Task: estimate the transition-state theory on r2SCAN+rVV10 result for the reaction Hf(NEtMe)4 → Hf(NEtMe)3* + NEtMe* (Hf(NEtMe)4 = tetrakis(ethylmethylamido)hafnium) at a full inhibitor layer of ethanol (bound by EtOH → C2H5O* + ½ H2; 6.7 per nm²) on bare W(110) (1.48 nm² cell, gas at 10 Pa) (remark: not checked against measurements; from a constrained structure, not a true saddle; the final products' energy is unknown; the inhibitors move aside, over an unknown barrier; with estimated vibrations).
Answer: log10 of the site-normalized net reaction rate in s⁻¹ at 150 °C, with competing channels neglected -65.4, log10 of the site-normalized net reaction rate in s⁻¹ at 250 °C, with competing channels neglected -54.3 and log10 of the site-normalized net reaction rate in s⁻¹ at 350 °C, with competing channels neglected -46.7